First-principles data

compound  space group  functional  ρλ product along the least favorable axis [×10⁻¹⁶ Ω m²]
Mg5Pt6Cu  Immm  DFT-r2SCAN  13.4